DFT results

Cu2CdGeTe4 (space group I-4), +0.75% biaxial strain in the (110) plane
functional: PET-OMAD-S (machine-learned potential)
strain energy per atom: 0.870 meV/atom
avg. in-plane stress (+ = tension): 0.639 GPa